Calculated properties

Zr2SnSiTe2 (space group P-4m2), Ta substituting for Zr, 1 in 8; hybrid DFT (HSE06) (remark: doubtful: it includes the strain energy of another functional's geometry); substitution energy 2.38 eV
orthorhombic Cd5ZnHg6Se4Te8 (space group Fmm2); DFT (r2SCAN); energy of formation -0.42 eV/atom
tetragonal ZnCdMg2Se4 (space group I-42m), (100) surface, 11.8 Å thick; DFT (r2SCAN); calculated smallest direct gap 0.944 eV
La2Pd3InSn4 (space group P-4m2), neutral Sn vacancy (site 3 of 3), 30-atom cell, from the pure elements; WC (remark: doubtful: it includes the strain energy of another functional's geometry); defect formation energy 1.22 eV
α-V2Cu3O8, substitutional tin impurity at the vanadium site, 1-in-4 replacement; DFT (r2SCAN); net spin moment of the cell 5 μB; largest spin moment on one atom 0.695 μB
gray As (space group R-3m), sheet, 2 layers; r²SCAN+D3(BJ); mean distance to the nearest neighbour 2.476 Å; height between the outermost atoms 6.020 Å; mean spacing of the layers 4.657 Å
orthorhombic BaO2 (space group Cmce), neutral vacancy on the barium sublattice (site 2 of 2), 24-atom host supercell; TASK; calculated widest gap near the Fermi level 4.330 eV; calculated gap between filled and empty levels 0.015 eV
NbPd (space group P4/mmm), (110) surface, 5.9 Å film; BLYP (remark: doubtful: it includes the strain energy of another functional's geometry); surface energy 1.48 J/m2
monoclinic Ga3In3S2Te4 (space group Cm), 2D slab, N = 3 layers; DFT (LDA); hole mass (harmonic mean over directions) 1.582 m_e
orthorhombic Nb3TaZr4N8 (space group Amm2); SOGGA; density of states within about 0.4 eV of the Fermi level 0.396 states/eV per atom
cubic NiIrScMg (space group F-43m); N12; density of states within about 0.4 eV of the Fermi level 0.434 states/eV per atom
trigonal Hg3S2Se (space group P3m1), (11-20) surface, 4.2 Å thick; rMS-RPBEl; electron affinity 4.01 eV
tetragonal Co2MgB2 (space group I4/mmm), (100) surface, 6.9 Å thick; AM05; calculated band gap 0.00 eV
tetragonal InPd2Zr (space group P4/mmm), (110) surface, 4.8 Å thick; vdW-DF3-opt2 (remark: doubtful: it includes the strain energy of another functional's geometry); surface energy 1.22 J/m2
tetragonal NiRuLaAs2 (space group P4/nmm); r²SCAN-L (remark: doubtful: it includes the strain energy of another functional's geometry); energy of formation -0.86 eV/atom
trigonal Pd2TeSe6 (space group P-31m), (11-20) surface, 13.4 Å thick; DFT (PBEsol); work function 4.92 eV
tetragonal LiRbBr2 (space group P4/nmm), substitutional tellurium impurity at the bromine site (6-fold site), 1-in-16 replacement; optPBE-vdW (remark: doubtful: the cell's symmetry or starting geometry may have kept it from a lower structure); calculated widest gap near the Fermi level 3.110 eV; calculated gap between filled and empty levels 0.000 eV
monoclinic Ag2Cs3I (space group C2/c); SevenNet-l3i5 (machine-learned potential); volume 62.5 Å³/atom
cubic AgAuScY (space group F-43m), (110) surface, 4.9 Å thick; DFT (PBEsol) (remark: doubtful); density of states within about 0.2 eV of the Fermi level 1.040 states/eV per atom
hexagonal perovskite Nb4Ba5O15, substitutional manganese impurity at the niobium site (3-fold site), 1-in-4 replacement; SCAN+rVV10 (remark: doubtful: the cell isn't fully relaxed); net spin moment of the cell 2.002 μB; largest spin moment on one atom 2.004 μB
trigonal Pd2Si (space group P31m), substitutional nickel impurity at the silicon site (site 2 of 2), 1-in-9 replacement; hybrid DFT (HSE06); density of states within about 0.4 eV of the Fermi level 0.271 states/eV per atom
tetragonal Al6MoTi (space group P4/mmm); r²SCAN+SOC; density of states within about 0.4 eV of the Fermi level 0.289 states/eV per atom
monoclinic SnSi2N4 (space group Pm), substitutional chromium impurity at the silicon site (site 3 of 4), 1-in-8 replacement; DFT (PBEsol); net spin moment of the cell 2 μB
cubic Al12Mo (space group Im-3), substitutional nickel impurity at the aluminum site, 8.33% Ni doping; vdW-DF; density of states within about 0.4 eV of the Fermi level 0.513 states/eV per atom